{"formula": "ScHfTi", "sg": "P-6m2", "xc": "the learned potential PET-MAD", "energy above this phase of the most stable alternative polymorph from a structure search [meV atom⁻¹]": -28}
{"formula": "iodine dioxide", "sg": "P21/c", "xc": "a search for other structures (r2SCAN+rVV10, from learned potentials' guesses)", "energy above this phase of the most stable alternative polymorph from a structure search [meV atom⁻¹]": 42}
{"formula": "NbNI", "sg": "Pmmn", "xc": "the learned potential PET-MAD", "energy above this phase of the most stable alternative polymorph from a structure search [meV atom⁻¹]": 123}
{"formula": "NiPtAl4", "sg": "I41/amd", "xc": "the learned potential PET-OMATPES", "energy above this phase of the most stable alternative polymorph from a structure search [meV atom⁻¹]": -4}